DFT results

ωB97X-D3(BJ) run on activated complex in the gas-phase protolytic reaction between TaH2(CH3O)3 and H2 that yields TaH3(CH3O)2 and CH3OH, along the singlet reaction coordinate finished: length of the breaking Ta–O bond = 2.14 Å, MBO of the breaking Ta–O bond = 0.52, r_H–H (bond being broken) = 1.02 Å, Mayer bond-order index for the dissociating H-H bond = 0.41, d(Ta–H) of the forming bond = 1.96 Å, MBO(Ta···H) for the bond being formed = 0.53